Computed values

Q: What does transition-state theory with Eckart tunneling on ωB97M-V//ωB97X-D3(BJ) give for the gas-phase ligand exchange NiCp(NO) + Al(CH3)3 → Ni(CH3)(NO) + Al(CH3)2Cp (remark: not checked against measurements; in ωB97M-V at 300 °C it's limited by the products' separation, so only an upper bound; spin-contaminated; overstated, as the saddle lies below the reactants)?
A: The log10 per-collision reaction probability (HPL, 100 °C) is -17.3, the log10 per-collision reaction probability (HPL, 200 °C) is -13.3, the log10 per-collision reaction probability (HPL, 300 °C) is -10.7 and the log10 per-collision reaction probability (HPL, 400 °C) is -8.9.

Task: estimate the transition-state theory with Eckart tunneling on ωB97M-V//ωB97X-D3(BJ) result for the homogeneous gas reaction in which Mo(CH₂CHCH₂)₄ and SiH₂Cl₂ swap ligands to yield Mo(CH₂CHCH₂)₃Cl and SiH₂ClCH₂CHCH₂ (remark: not checked against measurements; part of the path wasn't followed, so the barrier may be higher).
Answer: log10 per-collision reaction probability (HPL, 100 °C) -21.0, log10 per-collision reaction probability (HPL, 200 °C) -17.7, log10 per-collision reaction probability (HPL, 300 °C) -15.5 and log10 per-collision reaction probability (HPL, 400 °C) -13.9